First-principles data

Crystal  Symmetry  Functional  Result
Na2Ga2O2SSe  No. 6  LDA  hole effective mass (harmonic mean over directions) 0.691 mₑ
YInF6  No. 225  LDA  V/N 18 Å³ per atom